formula & system & functional & remark & quadrupole coupling C_Q of ¹⁷O [MHz] \\
\hline
melt-quenched amorphous InGaZnO$_{4}$ (quench rate 270 K/ps) & O atom (bonded to 1 In, 1 Ga and 1 Zn; 3.00 Å from the defect) at interstitial H (charge +1; as a hydroxyl; nearest metals In at 2.5 Å, Zn at 2.5 Å, Zn at 2.7 Å, Zn at 2.7 Å and In at 2.7 Å) & LAK on r2SCAN geometries & such values missed their lab check; a learned potential made the glass & 4.66 \\